{"formula": "isolated neutral V–In atom pair", "case": "most stable electronic state found", "xc": "scalar-relativistic r2SCAN", "energy of the HOMO with the atoms 1.2 Å apart [eV]": -4.43, "energy of the HOMO with the atoms 1.3 Å apart [eV]": -4.12, "energy of the HOMO with the atoms 1.4 Å apart [eV]": -3.85, "energy of the HOMO with the atoms 1.5 Å apart [eV]": -3.64, "energy of the HOMO with the atoms 1.6 Å apart [eV]": -3.52, "energy of the HOMO with the atoms 1.8 Å apart [eV]": -3.90}
{"formula": "amorphous InGaZnO4 (a-InGaZnO4)", "case": "Zn atom (bonded to 4 O at 1.92 to 2.01 Å), undefected host, quenched structure no. 4", "xc": "r2SCAN with semicore states", "remark": "such values missed their lab check; a learned potential made the glass; the sign means little, as η is near 1", "⁶⁷Zn NQCC (C_Q) [MHz]": -18.8}
{"formula": "gas-phase reaction MoOI2 → MoOI + I", "xc": "r2SCAN-D4//PBE0-D3(BJ)", "remark": "not checked against measurements", "reaction enthalpy at 298 K [kJ/mol]": 304.2}
{"formula": "bare W(110)", "case": "reaction HfI4 → HfI3* + I* at a full inhibitor layer of aniline (bound by aniline → C6H6N* + ½ H2; 2.0 per nm²), less one molecule per cell,, 1.48 nm² cell, gas at 10 Pa", "xc": "transition-state theory on optB88-vdW//r2SCAN+rVV10", "remark": "not checked against measurements; from a constrained structure, not a true saddle; the product can fall back, so it assumes a further step that takes 1 s; with estimated vibrations", "log10 of the site-normalized net reaction rate in s⁻¹ at 150 °C, with competing channels neglected": 2.0, "log10 of the site-normalized net reaction rate in s⁻¹ at 250 °C, with competing channels neglected": 1.8, "log10 of the site-normalized net reaction rate in s⁻¹ at 350 °C, with competing channels neglected": 1.6}